Crystal; Symmetry; Functional; avg. mh* [m₀]
Sr3Be2O5; P21/c; r2SCAN+rVV10, averaged at 300 K; 2.56
Mg4ZnO5; I4/m; r2SCAN, averaged at 300 K, over all directions; 2.26
Al2TeS5; P1; r2SCAN+rVV10, without spin-orbit coupling, averaged at 300 K, over all directions; 3.07
double perovskite Ba2YBiO6; Fm-3m; r2SCAN+rVV10, without spin-orbit coupling, averaged at 300 K, over all directions; 2.17